First-principles data

rev-vdW-DF2 predicts that the cyclo[CH(SiI2)CHCHCHCH](a) → Cp(a) + SiI2(a) step on a CoSi2(110) slab with mixed Co–Si termination (remark: not checked against measurements; an adsorbate has partly split) has a ΔE of reaction with adsorbates at infinite separation of 0.05 eV.
rev-vdW-DF2//r²SCAN+rVV10 gives the etch step (*O)3Si(CH3) + Cl(g) → (*O)3Si(CH2•) + HCl(g) (Cl• taking H) on (101)-oriented α-cristobalite SiO2 with 4.9 single surface silanol groups per square nanometer (1.63 nm² cell) (remark: not checked against measurements; the product is barely a minimum; without the halogen atom's spin-orbit coupling) a reaction energy before product desorption (relative to isolated reactants) of -0.31 eV.
RPBE//rev-vdW-DF2 gives the reaction Ru(CH2CHCHCH2)(PhEt)* + O* → Ru(PhEt)* + CH2CHCHCH2O* on Ru(0001) (PhEt: ethylbenzene) (remark: this method puts whole depositions too far uphill; a bond is so stretched that an adsorbate may be little more than its pieces) a ΔE of reaction with adsorbates at infinite separation of -0.12 eV.
optB88-vdW//rev-vdW-DF2 gives SiBrCl(ads) → SiCl(ads) + Br(ads) on clean Si-terminated ZrSi2(021), axes c < a < b (remark: not checked against measurements) a ΔE of reaction with adsorbates at infinite separation of -0.85 eV.
PBE0-D3(BJ) on r²SCAN+rVV10 geometries predicts that the reaction Hf-O + NH3 → Hf-NH2 + H-O of one molecule with one Hf-O bond in La2Hf2O7 glass (at one 2.03 Å bond picked for a low transition state, with the attacked Hf bonded to 6 O, and the leaving O to 1 Hf and 3 La at angles of 87°, 95° and 96° to the bond) (remark: the same calculation in r2SCAN+rVV10 missed its lab check on reaction energies; a learned potential made the glass; other bonds change too; the search is unsure in glasses with a metal; the attacked bond doesn't fully break) has a ΔE_rxn (vs. free molecule + empty glass, negative = favourable) of 0.24 eV.
rev-vdW-DF2//r²SCAN+rVV10 gives the ligand transfer F* + PCl3 → Cl* + PFCl2, which hands Cl to a top Hf atom (originally bonded to 5 F and 3 O) on HfO2(-111) (monoclinic, fluorinated surface, 18.3 F/nm²) (1.31 nm² cell) (remark: not checked against measurements; other bonds change too; the product has a lower form; the starting site has a lower form; the surface is metastable, as it has a lower form) a reaction energy from the separated reactants to the separated products of 1.01 eV and a ΔE_des of the gaseous product of 0.66 eV.
rev-vdW-DF2 gives the reaction Hf(NH3)CpCl2* → Hf(NH2)CpCl2* + H* on Hf/N-terminated HfN(100) (remark: this method puts whole depositions too far uphill) a ΔE of reaction with adsorbates at infinite separation of -1.75 eV.
r²SCAN+rVV10 predicts that the reaction CH3* → CH2* + H* (decomposition of an adsorbed fragment; the group's H moves to a surface Ge atom that is three or more bonds from its site) at the two atoms of one dimer (Ge-CH3 and Ge-H) on otherwise clean Ge(001)-2×1 (2.56 nm² cell) (remark: not checked against measurements) has an energy of reaction to the product, lowest-energy site found of 0.74 eV.
r²SCAN+rVV10//rev-vdW-DF2 gives the CH3CH2CH2–H bond-breaking step CH3CH2CH3* → CH3CH2CH2* + H* on Al-terminated D023-ZrAl3(110) (remark: not checked against measurements) a ΔE of reaction with adsorbates at infinite separation of 0.19 eV.
RPBE//rev-vdW-DF2 predicts that bond cleavage in adsorbed N(CH3)2 yielding CH3NCH2* + H* on the Mo/Si termination of tetragonal MoSi2(110) (remark: not checked against measurements) has a ΔE of reaction with adsorbates at infinite separation of 0.01 eV.
rev-vdW-DF2 gives CH3CNCH(CH2)CH2* → CH2CH(CH2)N* + CH3C* on Al-terminated NiAl(100) (remark: not checked against measurements) a ΔE of reaction with adsorbates at infinite separation of -0.71 eV.
optB88-vdW//rev-vdW-DF2 predicts that the reaction Al(CH3)2(Cp)* → Al(CH3)(Cp)* + CH3* on Al-terminated Ni2Al3(10-11) (remark: this method puts whole depositions too far uphill; an adsorbate's ring lies on the surface, and has nearly left its metal) has a ΔE of reaction with adsorbates at infinite separation of -0.11 eV.
rev-vdW-DF2//r²SCAN+rVV10 predicts that the ligand transfer F* + SiCl2(CH3)2 → Cl* + SiFCl(CH3)2, which hands Cl to a top Ga atom (originally bonded to 3 N and 3 F) on GaN(0001) with 0.75 ML F (relative to top-layer Ga) (1.40 nm² cell) (remark: not checked against measurements; the polar slab has an unscreened field) has a ΔE (separated reactants → separated products, most stable surface structure found) of -0.89 eV.
rev-vdW-DF2//r²SCAN+rVV10 gives the etch step *OH + *OH → *O + H2O(g) (H2O forming from OH and a neighbouring OH; once the site has reacted with 2 HCl) on clean β-Ga2O3(010) surface (1.37 nm² cell) (remark: not checked against measurements; other bonds change too; the initial surface may have a lower form; the surface is metastable, as it has a lower form) a reaction energy (to the separated products, at the best site found) of 2.05 eV.
RPBE//r²SCAN+rVV10 predicts that the reaction O-H* + O-AlMeCl* → (O)2AlCl* + CH4 (later ligand exchange; following O-H* + AlMe2Cl → O-AlMeCl* + CH4; the grafted Al is bonded to one O and two OH of the surface) on non-crystalline Ta2O5 with 4.7 surface OH per nm² (1.27 nm² cell) (remark: not checked against measurements; one patch of a glass that a learned potential made) has a net reaction energy to the desorbed, separated products of -0.63 eV, a best-site reaction energy, products separated of -0.89 eV, a reaction energy ΔE before by-product desorption, products adsorbed of -0.54 eV and an energy of desorption of the gaseous product of -0.10 eV.
r²SCAN+rVV10 predicts that the reaction Na-O + NH3 → Na-NH2 + H-O of one molecule with one Na-O bond in Na2Si2O5 glass (at one 2.28 Å bond picked as typical, with the attacked Na bonded to 5 O, and the leaving O to 1 Si and 3 Na at angles of 86°, 99° and 134° to the bond) (remark: this method missed its lab check on reaction energies; a learned potential made the glass; other bonds change too; the search is unsure in glasses with a metal; includes a lasting rearrangement of the glass) has a ΔE_rxn (vs. free molecule + empty glass, negative = favourable) of 1.49 eV.
RPBE//rev-vdW-DF2 gives the reaction CH3CH(CH2)O* → CH3CHCH2* + O* on Si/Ti-terminated Ti5Si3(0001) (remark: not checked against measurements; the program warned about an electronic state; an adsorbed atom has sunk below the surface) a ΔE of reaction with adsorbates at infinite separation of -2.16 eV.
rev-vdW-DF2//r²SCAN+rVV10 gives the reaction Ge2H6(g) → GeH3* + GeH3* (dissociative adsorption) at the two atoms of one dimer (bare Si and bare Si) on Si0.75Ge0.25(001)-(2×1) with H background coverage around the reaction site (2.41 nm² cell) (remark: not checked against measurements; one random arrangement of the alloy; other bonds change too; the product isn't quite the equation's) an E(product) − E(separated reactants) of -1.28 eV.
r²SCAN+rVV10 gives the etch step COF2(g) → COF (on 1 Cu and 1 O) + F (on 2 Cu), with the surface's Cu-Cu formed, and Cu-Cu, Cu-Cu, Cu-O and Cu-O parted (COF2 breaking its C-F bond) on bare Cu2O(111) surface (1.24 nm² cell) (remark: not checked against measurements; the reference surface relaxed to a lower form; the surface is metastable, as it has a lower form) an energy of the product relative to the separated reactants of -1.97 eV.
PBE0-D3(BJ) on r²SCAN+rVV10 geometries gives the reaction La-O + HBr → La-Br + H-O of one molecule with one La-O bond in LaAlO3 glass (at one 2.36 Å bond picked as typical, with the attacked La bonded to 8 O, and the leaving O to 4 La at angles of 106°, 106° and 112° to the bond) (remark: the same calculation in r2SCAN+rVV10 missed its lab check on reaction energies; a learned potential made the glass; other bonds change too; the search is unsure in glasses with a metal; the molecule falls apart with no barrier; the attacked bond doesn't fully break; includes a lasting rearrangement of the glass) a ΔE_rxn (vs. free molecule + empty glass, negative = favourable) of 0.71 eV.
optB88-vdW//rev-vdW-DF2 gives the reaction CHOH* → CH* + OH* on Si/Ti-terminated C54-TiSi2(131) (axes a < b < c) (remark: not checked against measurements) a ΔE of reaction with adsorbates at infinite separation of -1.81 eV.
RPBE//rev-vdW-DF2 predicts that the CH3C(O)2CHC(CH2)O + O → CH3C(O)2CHC(CH)O + OH reaction with all species adsorbed on Ir(100) (remark: not checked against measurements) has a ΔE of reaction with adsorbates at infinite separation of -0.09 eV.
PBE0-D3(BJ) on r²SCAN+rVV10 geometries gives the reaction Si-Si + H2 → Si-H + H-Si of one molecule with one Si-Si bond in a-SiO_x with x = 1.5 (simulation cell: Si44O66) (mean over 2 typical bonds) (remark: the same calculation in r2SCAN+rVV10 missed its lab check on reaction energies; the glass is a bond-switching model) a ΔE_rxn (vs. free molecule + empty glass, negative = favourable) of 0.49 eV.
r²SCAN+rVV10 predicts that the reaction Ti-O + HCl → Ti-Cl + H-O of one molecule with one Ti-O bond in SrTiO3 glass (lowest found in a search over such bonds) (remark: this method missed its lab check on reaction energies; a learned potential made the glass; the search is unsure in glasses with a metal; the attacked bond doesn't fully break; includes a lasting rearrangement of the glass) has a ΔE_rxn (vs. free molecule + empty glass, negative = favourable) of -1.56 eV.